Computed values

## orthorhombic Fr3IF2 (Immm, orthorhombic)
r2SCAN+rVV10 results
zz component of the I electric-field-gradient tensor in its principal axis system: 1.51 ×10²¹ V/m²
asymmetry parameter η of the I EFG tensor: 0.64
I quadrupolar coupling constant CQ (absolute value): 25.2 MHz
highest pure quadrupole resonance frequency of iodine: 7.08 MHz
zz component of the F electric-field-gradient tensor in its principal axis system: -0.30 ×10²¹ V/m²
asymmetry parameter η of the F EFG tensor: 0.70

## trigonal HgBiKBr6 (P312, trigonal)
r2SCAN shifted to the HSE06 gap + SOC results
static index of refraction (electronic only): 2.06
electronic dielectric constant: 4.23
refractive index n (λ = 589 nm): 2.17
Δn(λ → ∞): 0.033
Δn(589 nm): 0.044
Abbe number: 11

## monoclinic C6H6CuN8O4 (P2_1/c, monoclinic)
r2SCAN+rVV10 results
B0: 21 GPa

## monoclinic Al11MnCa (C2/m, monoclinic)
r2SCAN meta-GGA results
d ln M/d ln V: 2.11
hydrostatic bulk modulus: 75.3 GPa

## monoclinic Mn2NiO6 (C2/m, monoclinic)
r2SCAN+U+rVV10 results
pressure coefficient of the band gap dE_g/dP: -60.6 meV/GPa
calculated V(dE_g/dV): 2.70 eV
calculated logarithmic volume derivative of the minimum direct bandgap: 1.43 eV
d ln M/d ln V: 0.11
hydrostatic bulk modulus: 44.5 GPa

## 24R-carborundum
r2SCAN + SOC results
VB spin splitting: 0.00 meV
CB spin splitting: 0.00 meV

## orthorhombic PdHgLi2F8 (Cmmm, orthorhombic)
r2SCAN shifted to the HSE06 gap results
E_onset (direct absorption, α = 1/μm): 3.69 eV
calculated energy difference ΔE (absorption onset minus band gap): 0.48 eV
E_onset (direct absorption, α = 10/μm): 5.06 eV
absorption coefficient at 589 nm from direct transitions: 0.00 per μm
limiting efficiency of a 0.5-micrometre-thick solar cell based on the direct absorption spectrum: 0.9 %

## CsUV3O11 (P21/c)
r2SCAN+rVV10 results
V–O nearest-neighbor distance: 1.58 Å
U–O nearest-neighbor distance: 1.77 Å
Cs–O nearest-neighbor distance: 2.97 Å

## tetragonal Sc2Ca2Sb2P (I4/mmm, tetragonal)
r2SCAN+rVV10 results
Im ε_inter at ħω = 3 eV: 13
Im ε_inter at ħω = 5 eV: 7.5

## monoclinic GaSiSe3 (C2/m, monoclinic)
r2SCAN+rVV10 results
Si–Se nearest-neighbor distance: 2.29 Å
shortest Ga–Ga distance: 2.41 Å

## monoclinic lanthanum scandium borate (C2/c, monoclinic)
r2SCAN meta-GGA results
b-axis hole mass mh,b: 1.6 m₀
effective mass of holes at 2° to the a-axis: 3.1 m₀
hole effective mass at 2 degrees from the direction perpendicular to the ab plane: 6.2 m₀

## monoclinic Zn2Au6Mn (C2/m, monoclinic)
r2SCAN meta-GGA results
Mn-3d N(EF) per eV per Mn atom: 0.26
Au-5d N(EF) per eV per Au atom: 0.061
Zn-3d N(EF) per eV per Zn atom: 0.005

## BaNiRhP2 (I-4m2)
r2SCAN meta-GGA results
N(EF): 0.76 per eV per atom

## orthorhombic RhV11 (Immm, orthorhombic)
r2SCAN meta-GGA results
ratio of absorption cross-section to particle volume for a small sphere suspended in water at wavelengths of 400 to 700 nm: 11 μm²/μm³
ratio of absorption cross-section to particle volume for a small sphere suspended in water at wavelengths of 700 to 1350 nm: 4.2 μm²/μm³

## monoclinic Ru2PdRbO8 (C2/m, monoclinic)
r2SCAN meta-GGA results
Ru quadrupolar coupling constant CQ (absolute value): 60.9 MHz
highest pure quadrupole resonance frequency of ruthenium: 17.4 MHz

## monoclinic PdSrBa (C2/m, monoclinic)
r2SCAN+rVV10 results
ratio of absorption cross-section to particle volume for a small sphere suspended in water at wavelengths of 400 to 700 nm: 34 μm²/μm³
ratio of absorption cross-section to particle volume for a small sphere suspended in water at wavelengths of 700 to 1350 nm: 9.4 μm²/μm³

## orthorhombic AgTa3 (Cmmm, orthorhombic)
r2SCAN meta-GGA results
reflectance at 450 nm: 50 %
reflectance at 550 nm: 58 %
reflectance at 633 nm: 67 %
reflectance at 650 nm: 68 %

## BaVSe3 (Cmc21)
HSE06 hybrid DFT results
calculated bandgap energy: 0.15 eV

## hexagonal MnK6S4 (P6_3mc, hexagonal)
r2SCAN+rVV10 results
elastic constant C11: 45.8 GPa
elastic constant C12: 19.8 GPa
elastic constant C13: 17.9 GPa
elastic constant C33: 34.1 GPa
elastic constant C44: 13.5 GPa

## monoclinic Mn5CdBr12 (C2/m, monoclinic)
r2SCAN+U+rVV10 results
energy above the hull (EAH): 1 meV/atom
mass per unit volume: 4.56 g/cm³

## Na3PuO4 (Cmmm)
r2SCAN+U results
Pu–O nearest-neighbor distance: 1.97 Å
Na–O nearest-neighbor distance: 2.33 Å

## trigonal MoNbPaO6 (P-31c, trigonal)
r2SCAN+U results
electron effective mass in the ab plane: 3.8 m₀
electron mass parallel to the c-axis: 2.7 m₀

## cubic WMgEuSrO6 (F-43m, cubic)
r2SCAN meta-GGA results
average QTAIM atomic volume of Sr: 15.9 Å3
average QTAIM atomic volume of Eu: 17.2 Å3
average QTAIM atomic volume of Mg: 4.3 Å3
average QTAIM atomic volume of W: 8.3 Å3
average QTAIM atomic volume of O: 12.9 Å3

## tetragonal GaAuBa4 (P4/mmm, tetragonal)
r2SCAN+rVV10 results
bare conduction-electron plasma energy Ep: 2.67 eV
unscreened plasma energy (minimum over polarisation directions): 1.30 eV
lowest-energy plasmon: 8.41 eV
localised surface plasmon Q factor (−ε1/ε2) for 633 nm light: 0.33
αs (opaque sample): 46 %
T_lum (film thickness 10 nm): 45 %